{"compound": "ordered In0.5Ga0.5Se0.5Te0.5", "space_group": "P-6m2", "system": "(0001) plane strained biaxially by -0.5%", "method": "PBE+D3(BJ)", "lattice constant a [Å]": 4.024, "lattice constant c [Å]": 16.77, "density [g/cm³]": 5.525, "mean distance to the nearest neighbour [Å]": 2.643, "shortest distance from Se to its first shell of neighbours [Å]": 2.555, "longest distance from Se to its first shell of neighbours [Å]": 2.555}
{"compound": "Ta5Pt3Si8", "space_group": "Pm", "system": "+1.5% biaxial strain in the (001) plane", "method": "r²SCAN", "lattice constant a [Å]": 6.699, "lattice constant b [Å]": 3.587, "lattice constant c [Å]": 10.22, "density [g/cm³]": 11.63, "mean distance to the nearest neighbour [Å]": 2.480, "shortest distance from Si to its first shell of neighbours [Å]": 2.343}
{"compound": "Zn6S3SeTe2", "space_group": "Pmm2", "method": "PBEsol", "lattice constant a [Å]": 4.004, "lattice constant b [Å]": 4.005, "lattice constant c [Å]": 16.81, "density [g/cm³]": 5.066, "mean distance to the nearest neighbour [Å]": 2.411}
{"compound": "KGdMo2O8", "space_group": "P-1", "method": "PBE+U", "lattice constant a [Å]": 5.362, "lattice constant b [Å]": 7.028, "lattice constant c [Å]": 10.86}
{"compound": "Ni4AuCuSn2", "space_group": "Amm2", "system": "+1% uniaxial strain along [100]", "method": "PBEsol", "lattice constant a [Å]": 4.348, "lattice constant b [Å]": 5.576, "lattice constant c [Å]": 9.001, "density [g/cm³]": 11.15, "mean distance to the nearest neighbour [Å]": 2.565, "shortest distance from Cu to its first shell of neighbours [Å]": 2.550}
{"compound": "ordered Mg0.5Zn0.5S0.5Se0.5", "space_group": "P3m1", "method": "PBE", "lattice constant a [Å]": 4.054, "lattice constant c [Å]": 6.580, "density [g/cm³]": 3.559, "mean distance to the nearest neighbour [Å]": 2.419}
{"compound": "AgIn", "space_group": "R-3m", "system": "+1% biaxial strain in the (0001) plane", "method": "PBEsol", "lattice constant a [Å]": 3.200, "lattice constant c [Å]": 13.72, "density [g/cm³]": 9.119, "mean distance to the nearest neighbour [Å]": 2.939, "shortest distance from In to its first shell of neighbours [Å]": 2.939, "longest distance from In to its first shell of neighbours [Å]": 3.200}
{"compound": "NbSF2", "space_group": "P4/mmm", "system": "(001) plane strained biaxially by -3%", "method": "PBEsol", "lattice constant a [Å]": 3.930, "lattice constant c [Å]": 4.694, "density [g/cm³]": 3.732, "mean distance to the nearest neighbour [Å]": 2.061, "shortest distance from Nb to its first shell of neighbours [Å]": 1.965, "longest distance from Nb to its first shell of neighbours [Å]": 1.965}